Simulation summary

HSE06-D3(BJ)//r2SCAN+rVV10 gives the reaction Ru(acac)2(CO)2 → RuC12H14O6* (in which the surface's Si-Si bond parts; Ru(acac)2(CO)2 = bis(acetylacetonato)dicarbonylruthenium) on H-terminated Si(100)-(2×1), one H per surface dimer atom (2.36 nm² supercell) (remark: not checked against measurements) a reaction energy from the separated reactants to the adsorbed products of -0.21 eV. r2SCAN+rVV10 predicts that the reaction Co(iPr-amd)2 → C16H33CoN4* + H* (by C-H scission, with the H going to the surface's N; Co(iPr-amd)2 = bis(N,N'-diisopropylacetamidinato)cobalt) on TiN (100), bare (1.78 nm² supercell) (remark: not checked against measurements) has a reaction energy from the separated reactants to the adsorbed products of -1.68 eV. rev-vdW-DF2//r2SCAN+rVV10 predicts that the reaction O-H* + Ru(tmm)(CO)3 → O-Ru(CO)3(tmm·H)* (Ru(tmm)(CO)3 = tricarbonyl(trimethylenemethane)ruthenium) at a full inhibitor layer of (dimethylamino)trimethylsilane (bound by SiMe3(NMe2) + H* → SiC3H9* + C2H7N; 2.5 per nm²) on (101)-oriented α-cristobalite SiO2 with single ≡Si–OH groups at a surface concentration of 4.9 nm⁻² (1.63 nm² supercell) (remark: not checked against measurements) has a reaction energy from the separated reactants to the adsorbed products of 1.20 eV. RPBE//r2SCAN+rVV10 predicts that the reaction RuCp2 → Ru(C5H5)* + C5H5* (RuCp2 = bis(cyclopentadienyl)ruthenium) on Ru(0001), with a full layer of H in fcc hollows (1.01 nm² cell) (remark: not checked against measurements) has a reaction energy before product desorption, relative to the separated reactants, with the surface annealed of 2.05 eV. rev-vdW-DF2//r2SCAN+rVV10 predicts that the reaction MoOCl4 → MoOCl3* + Cl* at a full inhibitor layer of aniline (bound by aniline → C6H6N* + ½ H2; 2.7 per nm²), less one molecule per cell, on clean W(110) surface (1.48 nm² supercell) (remark: not checked against measurements) has a reaction energy from the separated reactants to the adsorbed products of -5.45 eV. optB88-vdW//r2SCAN+rVV10 predicts that the reaction O-H* + Hf(NMe2)4 → O-Hf(NMe2)3* + HNMe2 (Hf(NMe2)4 = tetrakis(dimethylamido)hafnium) on aminated (001) surface of monoclinic HfO2 with bridging NH2 and OH densities of 3.8 and 3.8 nm⁻², respectively (1.06 nm² supercell) (remark: not checked against measurements; the slab has a lower form) has a reaction energy from the separated reactants to the adsorbed products of -1.44 eV, a reaction energy from the separated reactants to the separated products of -1.25 eV, a reaction energy including product desorption, relative to the separated reactants, with the surface annealed of -1.86 eV and a byproduct desorption energy, E_des of 0.19 eV. RPBE//r2SCAN+rVV10 predicts that the reaction C2H5S* → C2H5* + S* at a full inhibitor layer of diethyl disulfide (bound by Et2S2 → 2 C2H5S*; 2.6 per nm²) on bare Mo(110) (1.54 nm² cell) (remark: r2SCAN+rVV10 missed its lab check on layers' densities and losses; the products may lie far above their lowest places) has an E_rxn, adsorbed final state of -0.24 eV. RPBE//r2SCAN+rVV10 gives the reaction C12H28NSi* + H2 → SiMe2(nOct)(NMe2) + H* at a full inhibitor layer of (dimethylamino)dimethyl(octyl)silane (bound by SiMe2(nOct)(NMe2) → SiC12H28N* + ½ H2; 1.3 per nm²) on clean Cu(111) surface (1.48 nm² supercell) (remark: r2SCAN+rVV10 missed its lab check on layers' densities and losses) a reaction energy from the separated reactants to the adsorbed products of -0.98 eV, a reaction energy from the separated reactants to the separated products of -2.41 eV and a byproduct desorption energy, E_des of -1.43 eV. optB88-vdW//r2SCAN+rVV10 gives the reaction MoCp2H2 → MoH(C5H5)2* + H* (MoCp2H2 = bis(cyclopentadienyl)dihydridomolybdenum) on a-Ta2O5 (4.7 OH/nm²) (1.27 nm² supercell) (remark: not checked against measurements; one patch of a glass that a learned potential made; the slab has a lower form) a reaction energy from the separated reactants to the adsorbed products of -0.40 eV.